Simulation summary

We ran HSE on phosphorus occupying an indium lattice site near the interface of Al2O3 on In-terminated InP(001) (d = 3.0 Å from interface 1 on the InP side, upper InP (001) face with cation termination contacting Al2O3, 4×P coordination) (remark: one site in one model; includes a wider rearrangement of the stack; not converged with the cell's size; this method missed its lab check) and found that its E(+2/0) − EV, with EV of InP is 0.56 eV, its EC − Et (+2/0, InP) is 0.76 eV, its ε(+2/0) − E_VBM, a-Al2O3 is 2.30 eV and its thermodynamic transition level (+2/0), energy below the conduction band minimum of amorphous Al2O3 is 3.13 eV.